When Cu6SnWSe7S (R3m) is calculated with HSE, the computed energy band gap is 1.28 eV.
When Al3InP3As (Pmm2) is calculated with HSE12, the computed energy band gap is 2.34 eV.